ordered NbMo0.5W0.5S3Se (space group P1) was studied in r2SCAN+D3(BJ), where its ΔHf equals -1.07 eV/atom.

Within r2SCAN meta-GGA, a slab cut parallel to the (001) plane of Mg6Pt5Ag (film thickness ca. 14 Å, Miller indices {101} in the underlying tetragonal lattice, Cd substitution at the outermost Mg positions) is found to have an E_vac − EF of 4.49 eV.

Within DFT-LDA, the (10-10) facet of Zr3CoNi2Al3 (space group P-62m) (t_film = 17.6 Å) is found to have a density of electronic states g(E) within roughly 0.2 eV on either side of the Fermi level of 0.827 states/eV per atom.

Within r2SCAN meta-GGA, IrN2 (space group P21/c) is found to have an a of 4.855 Å, a lattice parameter b of 4.914 Å, a c-axis length of 4.894 Å, a theoretical density of 13.17 g cm⁻³, an avg. NN distance rNN of 1.630 Å and a ∠(a, c) of the conventional cell of 108.0 °.

Within rMS-RPBEl, a neutral Al antisite on the Cu site (Al_Cu) in YCu3Al2 (space group P6/mmm) (54-site supercell) is found to have a density of electronic states g(E) within roughly 0.4 eV on either side of the Fermi level of 0.415 states/eV per atom.

Substitutional Bi on the Sb site (Bi_Sb) (6-fold site) in KV3Sb5 (space group P6/mmm) (1 of 15 replaced) was studied in r2SCAN+rVV10, where its density of electronic states g(E) within roughly 0.4 eV on either side of the Fermi level equals 0.582 states/eV per atom.

TaW4MoN6 (space group P-6m2) was studied in DFT (PBEsol), where its density of electronic states g(E) within roughly 0.4 eV on either side of the Fermi level equals 0.465 states/eV per atom.

The (100) facet of Hf3NbCN2 (space group I4mm) (t_film = 6.7 Å) was studied in DFT (PBEsol), where its surface energy γ equals 1.80 J/m2.

A 2D sheet of ordered GaTe0.5S0.5 (space group C2/m) (1 ML) was studied in r2SCAN+D3(BJ), where its orientationally averaged effective hole mass (harmonic average) equals 3.234 m0.

Within r2SCAN meta-GGA, substitutional Cr on the vanadium site (Cr_V) in VP2O7 (space group P21) (1 of 4 replaced) is found to have a computed largest energy gap near the Fermi level of 0.994 eV and a computed energy of the lowest unoccupied state relative to the highest occupied state of 0.000 eV.

Within r2SCAN meta-GGA, substitutional Ti on the vanadium site (Ti_V) in Ba2V2O5 (space group P4/mmm) (1 of 8 replaced) is found to have an a of 3.950 Å, a c-axis length of 8.121 Å, a mean distance between the dopant and its 5 nearest neighbours of 1.928 Å and a relative change in mean atomic volume of 3.251 %.

The (11-20) facet of TiAuAl (space group P63/mmc) (t_film = 6.6 Å) was studied in HSE06 hybrid DFT, where its computed Eg equals 0.00 eV.

Within r2SCAN meta-GGA, substitutional Zn on the Mn site (Zn_Mn) in tau-MnAl (1 of 16 replaced) is found to have an a of 2.711 Å, a c-axis length of 3.685 Å, a mean distance between the dopant and its 12 nearest neighbours of 2.695 Å and a relative change in mean atomic volume of 0.957 %.

Within PET-OMat-S+D3(BJ) (machine-learned potential), ordered K2Na0.25Li0.75P (space group Imm2) is found to have a ΔHf of -0.36 eV/atom.

Cu2Co2Al7 (space group C2/m) was studied in r2SCAN meta-GGA, where its ΔHf equals -0.27 eV/atom.

Substitutional Pd on the Cu site (Pd_Cu) (site 3 of 3) in TiCu3Zn4 (space group P4/mmm) (1 of 12 replaced) was studied in HSE06 hybrid DFT (remark: doubtful: it includes the strain energy of another functional's geometry), where its substitutional energy equals -0.84 eV.